[DFT (LDA)] zinc-blende Si0.5Ge0.5 (#216): unit-cell edge length a = 5.513 angstrom, D_calc = 3.993 g/cm^3, average nearest-neighbor distance = 2.387 angstrom, mean separation ⟨d⟩ between silicon and its 4 closest neighbors = 2.387 angstrom